| compound | symmetry | theory | volume [Å³ per atom] |
|---|---|---|---|
| RbLuTa2O7 | #119 | hybrid DFT (HSE06) | 13.7 |
| NaCrVF6 | #149 | r2SCAN+U | 11.9 |
| Mn4Pt5Ga | #38 | DFT (PBE) | 14.7 |
| KCrSnS4 | #11 | r2SCAN+rVV10 | 24.2 |